First-principles data

| formula | case | theory | remark | average reaction energy per adsorbate (uncoated surface and gas as reference, negative = favourable) [eV] |
|---|---|---|---|---|
| hydroxylated monoclinic ZrO2(-111), with 4.5 bridging OH per nm² | ordered monolayer of the silanetriol C8H20O3Si (O-H* + R-Si(OH)3 → O-Si(OH)2R* + H2O, R = octyl), 2.25 molecules per nm², 1 per cell | r²SCAN+rVV10 on rev-vdW-DF2 geometries | not checked against measurements; the silanes aren't cross-linked; protons moved, so the layer isn't quite the equation's product; includes a rearrangement of the surface | -2.09 |